Formula & Space group & Case & Theory & Remark & Result \\
\hline
BeCu$_{2}$SnTe$_{4}$ & I-4 & Ag incorporated on the Cu sublattice (site 1 of 2), 1 in 8 & r²SCAN & - & unit cell dimension a 6.065 Å; cell length c 11.94 Å; mean dopant–neighbour distance over the 4 closest atoms 2.744 Å; relative variation of the volume per atom 1.432 % \\
Ir$_{8}$Rh & I4/mmm & - & GGA-PBEsol & - & electronic density of states near the Fermi level (within about 0.2 eV) 0.916 states/eV per atom \\
PtPdNi$_{2}$Ge$_{4}$ & Pm & - & DFT-LDA & doubtful: it includes the strain energy of another functional's geometry & formation energy from the elements -0.4 eV/atom \\
ordered Ga$_{0.2}$Al$_{0.8}$P$_{0.4}$Sb$_{0.1}$As$_{0.5}$ & C2 & - & GGA-PBEsol & - & V/N 22 A^3/atom \\
ScAu$_{2}$Zn & Fm-3m & - & HSE & - & calculated band gap 0.0 eV \\
ZrPtSi (10-10) surface & P-62m & 20.8 Å film & r2SCAN+D3(BJ) & - & work function 4.5 eV \\
ordered Al$_{0.25}$In$_{0.5}$Ga$_{0.25}$P$_{0.25}$As$_{0.75}$ & Cm & - & r²SCAN & - & mean bond length at the In site for 4-fold coordination 2.583 Å; mean bond length at the Al site for 4-fold coordination 2.457 Å \\
Pt$_{4}$NiAu & P4/mmm & - & r²SCAN & - & unit cell dimension a 2.773 Å; cell length c 11.65 Å \\
CsRbAg2S6 & C2 & - & PET-OMat-S+D3(BJ) (machine-learned potential) & - & v$_{t}$ (polycrystal) 1.316 km s⁻¹; Debye temperature from elastic constants 147.5 K \\
SrS & - & slab cut parallel to the (001) plane, about 15 Å thick, with Cd for the outermost Sr & BLYP & - & EA 5.4 eV \\
ordered Ba$_{0.5}$Sr$_{0.25}$Ca$_{0.25}$Se$_{0.25}$S$_{0.75}$ & Pm & - & GGA-PBEsol & - & longitudinal wave velocity of the polycrystalline aggregate 4.579 km s⁻¹; v$_{t}$ (polycrystal) 2.632 km s⁻¹; Debye temperature from elastic constants 284.1 K \\
ZrCrAlC & P-6m2 & - & GGA-PBEsol & - & electronic density of states near the Fermi level (within about 0.2 eV) 0.739 states/eV per atom; spin polarization P close to the Fermi level 32.46 %; VRH shear modulus G 81.95 GPa; Hill-averaged Young's modulus 201.6 GPa; elastic tensor component C$_{11}$ 208.5 GPa; elastic tensor component C$_{12}$ 57.69 GPa \\
ZrIr2Cu & P4/mmm & - & SevenNet-0 (machine-learned potential) & - & formation energy from the elements -0.5 eV/atom \\
TaW (311) surface & Fd-3m & 5.8 Å film & EAM (force field) & - & E$_{surf}$ 2.8 J/m² \\
In3Sn3Se8 & R-3m & - & SCAN+rVV10 & - & electronic density of states near the Fermi level (within about 0.4 eV) 0.375 states/eV per atom \\
ordered Ga$_{0.5}$Al$_{0.5}$P (0001) surface & R-3m & 12.9 Å film & DFT-LDA & - & work function 4.6 eV \\